RPBE//rev-vdW-DF2 run on the reaction MoOF4* → MoF4* + O* on Mo(110) precovered with 10.7 F per nm², 1.12 nm² cell (remark: the layer has a lower arrangement that the search missed; the layer rearranges into a higher form than its reference, and a lower one may exist; the barrier may be far too high, as the top wasn't joined to the reactant; no saddle, as the path falls straight to the products) finished: highest energy on the proposed pathway, relative to the vapour-phase reactant = -0.02 eV
RPBE//rev-vdW-DF2 run on RuCl₂(CO)₃* → RuCl(CO)₃* + Cl* over Al-terminated RuAl(100) in the presence of 1.9 CH₃CH(CH₂)CH₃ per nm², lateral cell area: 1.07 nm² (remark: no saddle was found on the path) finished: highest energy on the proposed pathway, relative to the vapour-phase reactant = -2.49 eV
rev-vdW-DF2 run on SiH₂I₂* → SiH₂I* + I* over Si-terminated TaSi₂(101̄2) in the presence of 7.9 CH₃O per nm², lateral cell area: 1.53 nm² (remark: this method missed its lab check on clean surfaces' barriers; the layer has a lower arrangement that the search missed; the surface itself rearranges; counts from the reactant's rearranged layer; the top may be too high, as its layer is in a higher form than the reactant's; the search may have missed a lower arrangement of the layer; may include a further rebuilding of the surface; the barrier may be far too high, as the top wasn't joined to the reactant; no saddle, as the path falls straight to the products; further bonds break past the saddle) finished: highest energy on the proposed pathway, relative to the vapour-phase reactant = 0.85 eV